Relaxed structures from a DFT study of Zr(CH3C(CH2)CH3)CpCl2 adsorbed on Al-terminated D023-ZrAl3(110)

They can include metastable forms and reference structures, such as a clean host or a free molecule. Learned potentials proposed many of the starting structures, and made any amorphous part.

A slab (Al110C9Cl2H13Zr31), relaxed in rev-vdW-DF2 with the first 80 atoms held:
165
Lattice="16.5987 0 0 -7.5872 14.7631 0 0 0 27.5" pbc="T T F"
Al 8.299 0 6
Al 15.389 0.738 6
Al 5.881 1.476 6
Al 12.971 2.215 6
Al 3.462 2.953 6
Al 10.552 3.691 6
Al 1.044 4.429 6
Al 8.134 5.167 6
Al -1.375 5.905 6
Al 5.715 6.643 6
Al -3.794 7.382 6
Al 3.296 8.12 6
Al 10.386 8.858 6
Al 0.878 9.596 6
Al 7.968 10.334 6
Al -1.541 11.072 6
Al 5.549 11.81 6
Al -3.959 12.549 6
Al 3.131 13.287 6
Al -6.378 14.025 6
Al 3.546 0.37 7.417
Zr 10.692 1.2 7.417
Zr 1.07 1.753 7.417
Al 8.216 2.583 7.417
Al -1.292 3.323 7.417
Zr 5.854 4.153 7.417
Zr 12.831 4.705 7.417
Al 3.379 5.535 7.417
Al 10.47 6.275 7.417
Zr 1.017 7.105 7.417
Zr 7.994 7.658 7.417
Al -1.458 8.488 7.417
Al 5.633 9.228 7.417
Zr -3.82 10.058 7.417
Zr 3.157 10.611 7.417
Al 10.303 11.441 7.417
Al 0.796 12.181 7.417
Zr 7.942 13.011 7.417
Zr -1.68 13.563 7.417
Al 5.466 14.393 7.417
Al 8.299 0 8.834
Al 15.389 0.738 8.834
Al 5.881 1.476 8.834
Al 12.971 2.215 8.834
Al 3.462 2.953 8.834
Al 10.552 3.691 8.834
Al 1.044 4.429 8.834
Al 8.134 5.167 8.834
Al -1.375 5.905 8.834
Al 5.715 6.643 8.834
Al -3.794 7.382 8.834
Al 3.296 8.12 8.834
Al 10.386 8.858 8.834
Al 0.878 9.596 8.834
Al 7.968 10.334 8.834
Al -1.541 11.072 8.834
Al 5.549 11.81 8.834
Al -3.959 12.549 8.834
Al 3.131 13.287 8.834
Al -6.378 14.025 8.834
Zr 3.488 0.276 10.25
Al 10.634 1.106 10.25
Al 1.127 1.846 10.25
Zr 8.273 2.676 10.25
Zr -1.349 3.229 10.25
Al 5.797 4.059 10.25
Al 12.889 4.799 10.25
Zr 3.436 5.629 10.25
Zr 10.413 6.182 10.25
Al 0.96 7.012 10.25
Al 8.051 7.752 10.25
Zr -1.401 8.582 10.25
Zr 5.576 9.134 10.25
Al -3.877 9.964 10.25
Al 3.214 10.704 10.25
Zr 10.36 11.534 10.25
Zr 0.738 12.087 10.25
Al 7.885 12.917 10.25
Al -1.623 13.657 10.25
Zr 5.523 14.487 10.25
Al 5.881 1.484 11.576
Al 3.468 2.957 11.613
Al 1.054 4.426 11.552
Al -1.378 5.904 11.575
Al -3.795 7.389 11.582
Al 10.387 8.857 11.585
Al 7.972 10.333 11.581
Al 5.552 11.812 11.581
Al 3.134 13.283 11.578
Al 0.709 14.761 11.569
Al 15.38 0.746 11.721
Al 12.998 2.198 11.719
Al 10.56 3.685 11.68
Al 8.137 5.16 11.691
Al 5.681 6.651 11.747
Al 3.286 8.124 11.669
Al 0.85 9.617 11.72
Al -1.532 11.068 11.72
Al -3.979 12.565 11.729
Al -6.359 14.021 11.727
Zr 10.698 1.169 13.04
Zr 12.851 4.72 13.037
Zr 0.986 7.1 13.026
Zr 7.985 7.652 13.047
Zr 3.162 10.621 13.045
Zr 1.085 1.782 13.054
Zr 5.874 4.146 13.085
Zr -3.835 10.054 13.054
Zr 7.938 12.994 13.054
Zr -1.673 13.585 13.053
Al 3.517 0.342 13.442
Al 8.306 2.68 13.402
Al -1.345 3.24 13.409
Al 3.437 5.632 13.351
Al 10.418 6.188 13.382
Al -1.425 8.573 13.402
Al 10.347 11.521 13.426
Al 0.746 12.099 13.402
Al 5.521 14.458 13.411
Al 5.551 9.06 13.496
Al 5.922 1.515 14.217
Al 1.005 4.456 14.176
Al -1.388 5.921 14.226
Al 12.794 7.387 14.231
Al 10.363 8.844 14.232
Al 7.948 10.306 14.224
Al 5.552 11.783 14.224
Al 3.138 13.273 14.229
Al 0.725 14.753 14.199
Al 3.458 3.026 14.36
Al 10.62 3.663 14.458
Al 3.212 8.129 14.46
Al 15.394 0.744 14.553
Al 12.993 2.197 14.55
Al 8.137 5.212 14.557
Al 0.848 9.605 14.55
Al -1.537 11.075 14.551
Al -3.971 12.575 14.56
Al -6.357 14.035 14.561
Al 5.669 6.518 14.862
H 5.924 0.527 16.51
Cl 3.354 3.72 16.613
H 3.755 8.216 16.617
Zr 5.982 3.854 16.656
H 6.145 8.743 16.697
Cl 8.344 5.064 16.835
H 8.334 1.73 16.876
H 3.122 6.538 16.854
C 5.321 6.731 17.046
C 6.14 1.35 17.192
C 3.887 7.259 17.176
H 7.353 7.569 17.263
C 7.42 1.928 17.436
C 6.301 7.875 17.36
C 5.493 5.585 18.025
C 5.232 1.886 18.141
H 4.178 1.64 18.214
H 3.673 7.525 18.232
H 6.143 8.212 18.403
C 7.292 2.797 18.549
H 4.577 5.372 18.596
H 6.322 5.746 18.73
C 5.94 2.784 18.975
H 8.089 3.389 18.987
H 5.525 3.353 19.802

A slab (Al110C9Cl2H13Zr31), relaxed in rev-vdW-DF2 with the first 80 atoms held:
165
Lattice="16.5987 0 0 -7.5872 14.7631 0 0 0 27.5" pbc="T T F"
Al 8.299 0 6
Al 15.389 0.738 6
Al 5.881 1.476 6
Al 12.971 2.215 6
Al 3.462 2.953 6
Al 10.552 3.691 6
Al 1.044 4.429 6
Al 8.134 5.167 6
Al -1.375 5.905 6
Al 5.715 6.643 6
Al -3.794 7.382 6
Al 3.296 8.12 6
Al 10.386 8.858 6
Al 0.878 9.596 6
Al 7.968 10.334 6
Al -1.541 11.072 6
Al 5.549 11.81 6
Al -3.959 12.549 6
Al 3.131 13.287 6
Al -6.378 14.025 6
Al 3.546 0.37 7.417
Zr 10.692 1.2 7.417
Zr 1.07 1.753 7.417
Al 8.216 2.583 7.417
Al -1.292 3.323 7.417
Zr 5.854 4.153 7.417
Zr 12.831 4.705 7.417
Al 3.379 5.535 7.417
Al 10.47 6.275 7.417
Zr 1.017 7.105 7.417
Zr 7.994 7.658 7.417
Al -1.458 8.488 7.417
Al 5.633 9.228 7.417
Zr -3.82 10.058 7.417
Zr 3.157 10.611 7.417
Al 10.303 11.441 7.417
Al 0.796 12.181 7.417
Zr 7.942 13.011 7.417
Zr -1.68 13.563 7.417
Al 5.466 14.393 7.417
Al 8.299 0 8.834
Al 15.389 0.738 8.834
Al 5.881 1.476 8.834
Al 12.971 2.215 8.834
Al 3.462 2.953 8.834
Al 10.552 3.691 8.834
Al 1.044 4.429 8.834
Al 8.134 5.167 8.834
Al -1.375 5.905 8.834
Al 5.715 6.643 8.834
Al -3.794 7.382 8.834
Al 3.296 8.12 8.834
Al 10.386 8.858 8.834
Al 0.878 9.596 8.834
Al 7.968 10.334 8.834
Al -1.541 11.072 8.834
Al 5.549 11.81 8.834
Al -3.959 12.549 8.834
Al 3.131 13.287 8.834
Al -6.378 14.025 8.834
Zr 3.488 0.276 10.25
Al 10.634 1.106 10.25
Al 1.127 1.846 10.25
Zr 8.273 2.676 10.25
Zr -1.349 3.229 10.25
Al 5.797 4.059 10.25
Al 12.889 4.799 10.25
Zr 3.436 5.629 10.25
Zr 10.413 6.182 10.25
Al 0.96 7.012 10.25
Al 8.051 7.752 10.25
Zr -1.401 8.582 10.25
Zr 5.576 9.134 10.25
Al -3.877 9.964 10.25
Al 3.214 10.704 10.25
Zr 10.36 11.534 10.25
Zr 0.738 12.087 10.25
Al 7.885 12.917 10.25
Al -1.623 13.657 10.25
Zr 5.523 14.487 10.25
Al 8.296 0.001 11.583
Al 5.879 1.475 11.585
Al 3.468 2.955 11.582
Al 1.046 4.426 11.575
Al -1.381 5.912 11.55
Al -3.788 7.388 11.608
Al 10.389 8.86 11.566
Al 7.967 10.332 11.577
Al 5.545 11.81 11.579
Al 3.131 13.29 11.579
Al 15.363 0.755 11.717
Al 12.982 2.21 11.721
Al 10.54 3.706 11.727
Al 8.156 5.157 11.728
Al 5.707 6.649 11.721
Al 3.326 8.105 11.718
Al 0.881 9.591 11.687
Al -1.523 11.048 11.733
Al -3.968 12.55 11.689
Al -6.386 14.028 11.685
Zr 1.073 1.776 13.037
Zr 1.026 7.072 13.03
Zr 3.166 10.621 13.048
Zr 7.91 13.004 13.039
Zr -1.682 13.547 13.047
Zr 10.679 1.19 13.054
Zr 5.857 4.137 13.054
Zr 12.848 4.731 13.053
Zr 8.011 7.673 13.055
Zr -3.832 10.078 13.081
Al 3.492 0.285 13.385
Al 8.266 2.658 13.425
Al -1.342 3.238 13.41
Al 3.438 5.602 13.404
Al 10.455 6.235 13.449
Al -1.399 8.578 13.355
Al 5.589 9.151 13.404
Al 10.345 11.566 13.41
Al 5.498 14.473 13.411
Al 0.683 12.028 13.515
Al 5.878 1.448 14.232
Al 3.471 2.943 14.232
Al 1.06 4.421 14.227
Al -1.341 5.888 14.175
Al 10.405 8.916 14.201
Al 7.964 10.343 14.216
Al 5.538 11.811 14.231
Al 3.106 13.278 14.223
Al 0.694 14.733 14.227
Al -3.739 7.429 14.346
Al 15.364 0.75 14.55
Al 0.931 9.52 14.476
Al -6.43 14.068 14.466
Al 12.973 2.221 14.553
Al 10.551 3.712 14.56
Al 8.159 5.167 14.56
Al 5.715 6.646 14.553
Al 3.325 8.096 14.552
Al -3.954 12.579 14.563
Al -1.658 10.98 14.806
Cl -3.017 7.646 16.592
H 9.823 8.559 16.631
H -0.439 10.297 16.785
Cl -3.943 12.79 16.85
Zr -3.816 10.128 16.888
H 9.777 11.253 16.934
C -1.365 10.877 16.95
H -1.111 11.951 16.983
C 10.416 9.143 17.336
C 10.349 10.545 17.534
H -1.077 8.436 18.092
C -2.018 10.423 18.24
C 11.284 8.601 18.32
H 11.538 7.552 18.432
C -5.439 10.861 18.657
C -1.343 9.189 18.844
H -2.543 12.443 18.966
C -4.857 9.661 19.14
H -5.285 11.852 19.072
C -2.091 11.508 19.315
H -0.408 9.497 19.351
H -1.976 8.699 19.602
H -1.067 11.747 19.663
H -4.205 9.564 20.003
H -2.652 11.164 20.199

A slab (Al110C9Cl2H13Zr31), relaxed in rev-vdW-DF2 with the first 80 atoms held:
165
Lattice="16.5987 0 0 -7.5872 14.7631 0 0 0 27.5" pbc="T T F"
Al 8.299 0 6
Al 15.389 0.738 6
Al 5.881 1.476 6
Al 12.971 2.215 6
Al 3.462 2.953 6
Al 10.552 3.691 6
Al 1.044 4.429 6
Al 8.134 5.167 6
Al -1.375 5.905 6
Al 5.715 6.643 6
Al -3.794 7.382 6
Al 3.296 8.12 6
Al 10.386 8.858 6
Al 0.878 9.596 6
Al 7.968 10.334 6
Al -1.541 11.072 6
Al 5.549 11.81 6
Al -3.959 12.549 6
Al 3.131 13.287 6
Al -6.378 14.025 6
Al 3.546 0.37 7.417
Zr 10.692 1.2 7.417
Zr 1.07 1.753 7.417
Al 8.216 2.583 7.417
Al -1.292 3.323 7.417
Zr 5.854 4.153 7.417
Zr 12.831 4.705 7.417
Al 3.379 5.535 7.417
Al 10.47 6.275 7.417
Zr 1.017 7.105 7.417
Zr 7.994 7.658 7.417
Al -1.458 8.488 7.417
Al 5.633 9.228 7.417
Zr -3.82 10.058 7.417
Zr 3.157 10.611 7.417
Al 10.303 11.441 7.417
Al 0.796 12.181 7.417
Zr 7.942 13.011 7.417
Zr -1.68 13.563 7.417
Al 5.466 14.393 7.417
Al 8.299 0 8.834
Al 15.389 0.738 8.834
Al 5.881 1.476 8.834
Al 12.971 2.215 8.834
Al 3.462 2.953 8.834
Al 10.552 3.691 8.834
Al 1.044 4.429 8.834
Al 8.134 5.167 8.834
Al -1.375 5.905 8.834
Al 5.715 6.643 8.834
Al -3.794 7.382 8.834
Al 3.296 8.12 8.834
Al 10.386 8.858 8.834
Al 0.878 9.596 8.834
Al 7.968 10.334 8.834
Al -1.541 11.072 8.834
Al 5.549 11.81 8.834
Al -3.959 12.549 8.834
Al 3.131 13.287 8.834
Al -6.378 14.025 8.834
Zr 3.488 0.276 10.25
Al 10.634 1.106 10.25
Al 1.127 1.846 10.25
Zr 8.273 2.676 10.25
Zr -1.349 3.229 10.25
Al 5.797 4.059 10.25
Al 12.889 4.799 10.25
Zr 3.436 5.629 10.25
Zr 10.413 6.182 10.25
Al 0.96 7.012 10.25
Al 8.051 7.752 10.25
Zr -1.401 8.582 10.25
Zr 5.576 9.134 10.25
Al -3.877 9.964 10.25
Al 3.214 10.704 10.25
Zr 10.36 11.534 10.25
Zr 0.738 12.087 10.25
Al 7.885 12.917 10.25
Al -1.623 13.657 10.25
Zr 5.523 14.487 10.25
Al 3.466 2.949 11.549
Al 5.885 1.471 11.581
Al 1.044 4.445 11.603
Al -1.369 5.904 11.611
Al -3.787 7.381 11.571
Al 10.386 8.857 11.58
Al 7.966 10.334 11.583
Al 5.546 11.815 11.583
Al 3.132 13.29 11.585
Al 0.715 14.76 11.583
Al 15.372 0.748 11.721
Al 12.989 2.212 11.724
Al 10.542 3.702 11.722
Al 8.157 5.153 11.72
Al 5.712 6.646 11.708
Al 3.313 8.11 11.706
Al 0.863 9.6 11.698
Al -1.528 11.064 11.711
Al -3.978 12.561 11.72
Al -6.366 14.011 11.717
Zr 1.082 1.758 13.036
Zr 5.854 4.132 13.049
Zr 8.006 7.669 13.046
Zr -3.838 10.054 13.041
Zr -1.674 13.57 13.049
Zr 10.691 1.189 13.053
Zr 12.852 4.733 13.061
Zr 1.029 7.105 13.058
Zr 3.147 10.607 13.053
Zr 7.929 13 13.051
Al -1.434 8.545 13.324
Al 3.495 0.267 13.4
Al 8.272 2.658 13.408
Al -1.329 3.276 13.415
Al 10.422 6.194 13.408
Al 5.576 9.138 13.429
Al 10.344 11.522 13.407
Al 0.746 12.107 13.399
Al 5.516 14.476 13.417
Al 3.454 5.627 13.474
Al 5.892 1.463 14.23
Al 3.489 2.91 14.168
Al 12.78 7.405 14.212
Al 10.379 8.867 14.23
Al 7.966 10.336 14.233
Al 5.539 11.805 14.235
Al 3.133 13.274 14.234
Al 0.716 14.759 14.236
Al 1.057 4.374 14.251
Al -1.369 5.969 14.361
Al 5.753 6.64 14.523
Al 0.829 9.59 14.503
Al -1.542 11.055 14.523
Al 15.389 0.755 14.557
Al 12.992 2.221 14.562
Al 10.558 3.697 14.556
Al 8.153 5.155 14.554
Al 3.263 8.157 14.648
Al -3.972 12.547 14.559
Al -6.374 14.023 14.556
Zr 1.283 6.265 16.391
H 1.426 3.021 16.58
Cl -1.166 6.689 16.741
H 3.759 4.381 16.921
Cl 2.889 8.224 16.964
H 0.679 11.036 17.12
C 1.571 3.909 17.191
H -1.727 9.902 17.165
C 2.812 4.588 17.42
H -0.444 4.21 18.102
C 0.604 4.491 18.05
C 0.64 11.058 18.226
C -1.691 10.041 18.263
C 2.601 5.548 18.44
H -2.143 11.026 18.466
H 0.259 12.058 18.495
H 1.664 10.955 18.608
H -2.317 9.262 18.719
C -0.272 9.986 18.749
C 1.234 5.513 18.812
H 3.352 6.224 18.838
H 0.753 6.16 19.54
C 0.152 9.036 19.594
H 1.186 9.005 19.943
H -0.532 8.276 19.976

A slab (Al110C9Cl2H13Zr31), relaxed in rev-vdW-DF2 with the first 80 atoms held:
165
Lattice="16.5987 0 0 -7.5872 14.7631 0 0 0 27.5" pbc="T T F"
Al 8.299 0 6
Al 15.389 0.738 6
Al 5.881 1.476 6
Al 12.971 2.215 6
Al 3.462 2.953 6
Al 10.552 3.691 6
Al 1.044 4.429 6
Al 8.134 5.167 6
Al -1.375 5.905 6
Al 5.715 6.643 6
Al -3.794 7.382 6
Al 3.296 8.12 6
Al 10.386 8.858 6
Al 0.878 9.596 6
Al 7.968 10.334 6
Al -1.541 11.072 6
Al 5.549 11.81 6
Al -3.959 12.549 6
Al 3.131 13.287 6
Al -6.378 14.025 6
Al 3.546 0.37 7.417
Zr 10.692 1.2 7.417
Zr 1.07 1.753 7.417
Al 8.216 2.583 7.417
Al -1.292 3.323 7.417
Zr 5.854 4.153 7.417
Zr 12.831 4.705 7.417
Al 3.379 5.535 7.417
Al 10.47 6.275 7.417
Zr 1.017 7.105 7.417
Zr 7.994 7.658 7.417
Al -1.458 8.488 7.417
Al 5.633 9.228 7.417
Zr -3.82 10.058 7.417
Zr 3.157 10.611 7.417
Al 10.303 11.441 7.417
Al 0.796 12.181 7.417
Zr 7.942 13.011 7.417
Zr -1.68 13.563 7.417
Al 5.466 14.393 7.417
Al 8.299 0 8.834
Al 15.389 0.738 8.834
Al 5.881 1.476 8.834
Al 12.971 2.215 8.834
Al 3.462 2.953 8.834
Al 10.552 3.691 8.834
Al 1.044 4.429 8.834
Al 8.134 5.167 8.834
Al -1.375 5.905 8.834
Al 5.715 6.643 8.834
Al -3.794 7.382 8.834
Al 3.296 8.12 8.834
Al 10.386 8.858 8.834
Al 0.878 9.596 8.834
Al 7.968 10.334 8.834
Al -1.541 11.072 8.834
Al 5.549 11.81 8.834
Al -3.959 12.549 8.834
Al 3.131 13.287 8.834
Al -6.378 14.025 8.834
Zr 3.488 0.276 10.25
Al 10.634 1.106 10.25
Al 1.127 1.846 10.25
Zr 8.273 2.676 10.25
Zr -1.349 3.229 10.25
Al 5.797 4.059 10.25
Al 12.889 4.799 10.25
Zr 3.436 5.629 10.25
Zr 10.413 6.182 10.25
Al 0.96 7.012 10.25
Al 8.051 7.752 10.25
Zr -1.401 8.582 10.25
Zr 5.576 9.134 10.25
Al -3.877 9.964 10.25
Al 3.214 10.704 10.25
Zr 10.36 11.534 10.25
Zr 0.738 12.087 10.25
Al 7.885 12.917 10.25
Al -1.623 13.657 10.25
Zr 5.523 14.487 10.25
Al 8.304 0 11.559
Al 5.877 1.48 11.577
Al 3.458 2.957 11.581
Al 1.043 4.428 11.583
Al -1.375 5.903 11.582
Al 12.805 7.377 11.582
Al 10.388 8.859 11.581
Al 7.965 10.331 11.563
Al 5.546 11.807 11.6
Al 3.138 13.283 11.611
Al 15.372 0.747 11.724
Al 12.984 2.2 11.723
Al 10.537 3.699 11.72
Al 8.154 5.154 11.722
Al 5.707 6.644 11.704
Al 3.32 8.104 11.74
Al 0.87 9.606 11.706
Al -1.538 11.072 11.691
Al -3.984 12.561 11.719
Al -6.363 14.018 11.72
Zr 10.674 1.18 13.049
Zr 5.848 4.138 13.045
Zr -3.826 10.045 13.047
Zr -1.682 13.585 13.034
Zr 1.073 1.765 13.052
Zr 12.838 4.711 13.054
Zr 1.012 7.101 13.053
Zr 8.006 7.666 13.05
Zr 3.182 10.623 13.061
Zr 7.934 12.993 13.053
Al 5.602 9.14 13.333
Al 3.493 0.296 13.405
Al 8.262 2.67 13.411
Al -1.344 3.238 13.413
Al 3.42 5.604 13.366
Al 10.423 6.192 13.414
Al -1.395 8.581 13.446
Al 10.363 11.526 13.402
Al 0.749 12.1 13.38
Al 5.487 14.445 13.397
Al 8.27 0.023 14.186
Al 5.87 1.482 14.227
Al 3.459 2.954 14.233
Al 1.042 4.437 14.234
Al -1.372 5.909 14.232
Al 12.806 7.377 14.23
Al 10.395 8.855 14.232
Al 8.004 10.333 14.2
Al 5.59 11.809 14.256
Al 3.089 13.311 14.367
Al 5.698 6.631 14.521
Al -1.564 11.101 14.484
Al 15.369 0.736 14.56
Al 12.974 2.186 14.559
Al 10.544 3.683 14.556
Al 8.139 5.163 14.559
Al 3.297 8.084 14.578
Al 0.92 9.585 14.645
Al -3.973 12.565 14.553
Al -6.373 14.023 14.556
Zr 3.532 10.691 16.23
H 6.265 9.082 16.338
Cl 2.849 13.124 16.712
H -0.469 13.129 16.819
Cl 1.127 10.029 16.953
C 5.613 9.583 17.053
H 8.406 0.643 17.207
H 6.463 11.66 17.154
C 5.709 10.943 17.472
H 4.22 7.943 17.675
H -1.839 13.783 17.714
C 4.533 8.98 17.754
C -0.879 13.251 17.838
H 7.031 1.261 18.128
C 7.956 0.665 18.217
H -1.079 12.252 18.249
C 4.688 11.172 18.432
C 3.96 9.969 18.603
C 0.069 14.037 18.695
H 8.649 1.193 18.886
H 4.481 12.116 18.93
H 3.104 9.829 19.258
C 0.623 13.525 19.8
H 0.395 12.51 20.132
H 1.318 14.105 20.411

A slab (Al110C9Cl2H13Zr31), relaxed in rev-vdW-DF2 with the first 80 atoms held:
165
Lattice="16.5987 0 0 -7.5872 14.7631 0 0 0 27.5" pbc="T T F"
Al 8.299 0 6
Al 15.389 0.738 6
Al 5.881 1.476 6
Al 12.971 2.215 6
Al 3.462 2.953 6
Al 10.552 3.691 6
Al 1.044 4.429 6
Al 8.134 5.167 6
Al -1.375 5.905 6
Al 5.715 6.643 6
Al -3.794 7.382 6
Al 3.296 8.12 6
Al 10.386 8.858 6
Al 0.878 9.596 6
Al 7.968 10.334 6
Al -1.541 11.072 6
Al 5.549 11.81 6
Al -3.959 12.549 6
Al 3.131 13.287 6
Al -6.378 14.025 6
Al 3.546 0.37 7.417
Zr 10.692 1.2 7.417
Zr 1.07 1.753 7.417
Al 8.216 2.583 7.417
Al -1.292 3.323 7.417
Zr 5.854 4.153 7.417
Zr 12.831 4.705 7.417
Al 3.379 5.535 7.417
Al 10.47 6.275 7.417
Zr 1.017 7.105 7.417
Zr 7.994 7.658 7.417
Al -1.458 8.488 7.417
Al 5.633 9.228 7.417
Zr -3.82 10.058 7.417
Zr 3.157 10.611 7.417
Al 10.303 11.441 7.417
Al 0.796 12.181 7.417
Zr 7.942 13.011 7.417
Zr -1.68 13.563 7.417
Al 5.466 14.393 7.417
Al 8.299 0 8.834
Al 15.389 0.738 8.834
Al 5.881 1.476 8.834
Al 12.971 2.215 8.834
Al 3.462 2.953 8.834
Al 10.552 3.691 8.834
Al 1.044 4.429 8.834
Al 8.134 5.167 8.834
Al -1.375 5.905 8.834
Al 5.715 6.643 8.834
Al -3.794 7.382 8.834
Al 3.296 8.12 8.834
Al 10.386 8.858 8.834
Al 0.878 9.596 8.834
Al 7.968 10.334 8.834
Al -1.541 11.072 8.834
Al 5.549 11.81 8.834
Al -3.959 12.549 8.834
Al 3.131 13.287 8.834
Al -6.378 14.025 8.834
Zr 3.488 0.276 10.25
Al 10.634 1.106 10.25
Al 1.127 1.846 10.25
Zr 8.273 2.676 10.25
Zr -1.349 3.229 10.25
Al 5.797 4.059 10.25
Al 12.889 4.799 10.25
Zr 3.436 5.629 10.25
Zr 10.413 6.182 10.25
Al 0.96 7.012 10.25
Al 8.051 7.752 10.25
Zr -1.401 8.582 10.25
Zr 5.576 9.134 10.25
Al -3.877 9.964 10.25
Al 3.214 10.704 10.25
Zr 10.36 11.534 10.25
Zr 0.738 12.087 10.25
Al 7.885 12.917 10.25
Al -1.623 13.657 10.25
Zr 5.523 14.487 10.25
Al 5.88 1.472 11.579
Al 3.463 2.951 11.575
Al 1.038 4.427 11.573
Al 12.81 7.363 11.633
Al 10.381 8.849 11.591
Al 7.964 10.338 11.566
Al 5.549 11.811 11.582
Al 3.134 13.285 11.581
Al 0.715 14.758 11.583
Al 15.375 0.754 11.726
Al 12.993 2.222 11.713
Al 10.556 3.696 11.699
Al 8.139 5.165 11.688
Al -1.382 5.913 11.68
Al 5.7 6.66 11.698
Al 3.322 8.122 11.71
Al 0.861 9.612 11.715
Al -1.528 11.06 11.717
Al -3.972 12.558 11.718
Al -6.357 14.01 11.72
Zr 1.101 1.753 13.045
Zr 5.862 4.161 13.034
Zr 1.053 7.099 13.02
Zr -3.829 10.053 13.045
Zr 7.938 13 13.047
Zr -1.666 13.574 13.05
Zr 10.703 1.213 13.065
Zr 12.836 4.725 13.099
Zr 7.978 7.675 13.053
Zr 3.157 10.629 13.052
Al 10.383 6.176 13.253
Al -1.426 8.508 13.324
Al 3.514 0.288 13.411
Al 8.291 2.713 13.441
Al -1.293 3.283 13.403
Al 3.448 5.616 13.362
Al 5.57 9.162 13.401
Al 10.348 11.514 13.412
Al 0.746 12.101 13.421
Al 5.524 14.465 13.382
Al 8.304 0.02 14.232
Al 5.907 1.489 14.227
Al 3.509 2.948 14.22
Al 1.162 4.402 14.211
Al 10.343 8.849 14.235
Al 7.936 10.349 14.201
Al 5.541 11.824 14.234
Al 3.13 13.307 14.229
Al 12.69 7.484 14.307
Al -1.079 5.883 14.443
Al 15.404 0.748 14.539
Al 13.029 2.174 14.505
Al 5.658 6.669 14.509
Al 3.296 8.12 14.542
Al 0.842 9.575 14.545
Al -1.531 11.034 14.547
Al 8.045 5.197 14.596
Al -3.964 12.543 14.555
Al -6.359 14.017 14.553
Al 10.565 3.644 14.659
H 12.999 4.973 15.309
C 13.158 6.044 15.667
C -2.008 6.055 16.237
Zr 10.354 6.484 16.243
H -1.849 8.244 16.387
H -1.996 3.892 16.64
H 12.452 5.991 16.569
H 10.171 9.796 16.631
Cl 8.008 5.405 16.884
Cl 10.862 3.973 16.957
C -1.64 7.336 16.978
C -1.762 4.846 17.142
H -0.565 7.349 17.223
H -4.053 8.682 17.2
C 10.321 8.875 17.194
H -0.709 4.801 17.469
C 11.58 8.315 17.539
C 9.312 8.12 17.844
H 8.241 8.283 17.762
H -2.187 7.421 17.938
H -2.388 4.9 18.056
C 11.349 7.23 18.428
C 9.95 7.111 18.62
H 12.11 6.6 18.883
H 9.451 6.363 19.23
